Calculated properties

Within SevenNet-l3i5 (machine-learned potential), MnCoZn4 [P4/mmm] (remark: doubtful: it relaxed to a cell whose proportions differ from the given one's by over 8%) is found to have a C44 of 9.60 GPa, a Poisson's ratio (Voigt–Reuss–Hill average) of 0.420, a longitudinal wave velocity of the polycrystalline aggregate of 4.022 km/s, a transverse wave speed cT in a polycrystalline solid of 1.493 km/s and a Debye temperature from elastic constants of 211.2 K.
Within rVV10, Cu₂Si₂S₃O₃ [Pmm2, no. 25] is found to have a ΔEf of -1.10 eV/atom.
the tantalum tungsten nitride TaW₂N₃ [P4/mmm, no. 123] was studied in DFT (r2SCAN), where its ΔEf equals -0.64 eV/atom.
cubic Laves phase LaIr₂ was studied in optPBE-vdW (remark: without LO-TO splitting), where its maximum zone-center phonon frequency (no LO-TO splitting) equals 187 cm-1.
the rubidium thallium chloride Rb₃TlCl₄ [I4/mmm, no. 139] (-3% isotropic strain within the (100) plane) was studied in DFT (r2SCAN), where its lattice constant c equals 12.73 Å, its ρ_calc equals 3.731 g/cm3, its mean nearest-neighbour distance equals 3.169 Å, its d_min(Tl–first shell) equals 3.146 Å, its longest Tl–X distance (X = first-shell neighbor) equals 3.309 Å and its out-of-plane strain normal to (100) equals 0.855 %.
SnGe₄Si [Imm2, no. 44] (at p = 4.5 GPa) was studied in hybrid DFT (HSE06), where its lowest optical phonon frequency at Γ (imaginary shown as negative) equals 61.38 cm-1.
Cd4SnTe5 [Imm2] was studied in r²SCAN+D3(BJ), where its mean atomic volume equals 36.6 Å3/atom.
Within DFT (r2SCAN), IrCu3 [Pmmm] is found to have a ρ_calc of 12.87 g/cm3, a mean nearest-neighbour distance of 2.532 Å, a unit-cell parameter a of 2.541 Å, a b-axis length of 3.735 Å, a lattice constant c of 5.205 Å and a ⟨dNN⟩ (Cu site, 12-fold coordination) of 2.591 Å.